amorphous 1:2:1 indium-gallium-zinc oxide, In atom (with a share of the trapped electrons; neighbours O at 2.09, 2.15, 2.32 and 2.36 Å; nearest metal Ga at 2.67 Å; 1.62 Å from the defect) at an O vacancy (charge 0; the missing O was bonded to 1 In, 2 Ga and 1 Zn; nearest metals Ga at 1.6 Å, In at 1.6 Å, Zn at 1.9 Å, Ga at 3.2 Å and Ga at 3.2 Å) by r²SCAN (remark: such values missed their lab check, which had only other elements; a learned potential made the glass; includes a lasting rearrangement of the glass; the sign means little, as η is near 1) -> quadrupole coupling C_Q of ¹¹⁵In 239 MHz, field-gradient asymmetry η 0.87
elementary step MoO(CH3)Cl2* + * → MoOCl2* + CH3* on Mo(110) by harmonic transition-state theory on rev-vdW-DF2 (remark: this method missed its lab check on barriers; the barrier may be far too high, as the path may not begin at the reactant's lowest pose; further bonds break past the saddle) -> log10 of the backward rate constant in s⁻¹ (300 °C, per site at unit coverages) 5.8
surface of dried amorphous SiO2, with exposed Si atoms under strain and 1.4 free OH per square nanometre, Cl atom (bonded to Ta; one of 5 alike) of intact adsorbed TaCl5, adsorption density 0.69 nm⁻² by PBEsol ΔSCF on r2SCAN+rVV10 geometries (remark: not checked against measurements; one small patch, and a learned potential made the glass; the surface is metastable, as it has a lower form; at best metastable, as a reacted form is lower; a bond of the surface opens) -> core-level Cl 2p3/2 binding-energy shift (relative to Cl bonded to Ta in gaseous TaCl5, 2.27 Å from its heavy neighbour) -3.06 eV
β-Si3N4, oxygen substitutional on nitrogen next to a carbon substitutional on silicon, charge +1, Cs symmetry, local vibrational mode: the 2nd highest of 3 by r²SCAN -> isotope shift of the harmonic wavenumber (¹³C in place of ¹²C at the defect's C) -27.5 cm-1
monoclinic HfO2, magnesium substitutional on hafnium, charge -1, spin 1/2, about C1 symmetry, nucleus: Mg with 6 O at 2.02 to 2.25 Å, part of the defect, 2.17 Å from the atom with the most spin by PBEsol on HSE06 geometries (remark: this charge is never the stable one; the isotropic part lacks core polarization) -> isotropic ²⁵Mg hyperfine coupling a 1.95 MHz, axial ²⁵Mg hyperfine coupling b (A∥ = a + 2b) -0.16 MHz
fluorinated (-111)-oriented slab of monoclinic ZrO2 with 18.0 × 10¹⁴ fluorine atoms per cm², reaction Zr* + 4 F* + 2 SiCl4(g) → Zr vacancy + ZrF2Cl2(g) + 2 SiFCl3(g) at a top Zr atom (originally bonded to already come out onto the surface, 6.4 Å from its site, and has 6 F), after surface restructuring, in a cell of 1.33 nm² by HSE06-D3(BJ)//r2SCAN+rVV10 (remark: r2SCAN+rVV10 missed its lab check on which materials etch; the surface has many rebuilt forms, and lower ones may exist; the surface is metastable, as it has a lower form) -> overall reaction energy per atom removed 1.88 eV
rs-AlN with 12.5 cation% Ca and 12.5 cation% Ti, zero external stress, random alloy modelled by one Al36Ca6Ti6N48 SQS by LDA (remark: the same calculation in r2SCAN+rVV10 missed its lab check) -> energy relative to the wurtzite phase 136.5 meV per formula unit
elementary step H2* → 2H* on Ir(111) with a Si precoverage of 16.5 × 10¹⁴ atoms/cm², simulation cell of 1.03 nm² in the surface plane by harmonic transition-state theory on r2SCAN+rVV10//rev-vdW-DF2 (remark: the same calculation in rev-vdW-DF2 missed its lab check on clean surfaces' barriers; the surface itself rearranges; the layer has a lower arrangement that the search missed; the layer is metastable) -> log10 of the forward rate constant in s⁻¹ (200 °C) 3.5, log10 of the forward rate constant in s⁻¹ (300 °C) 4.5, log10 of the forward rate constant in s⁻¹ (400 °C) 5.3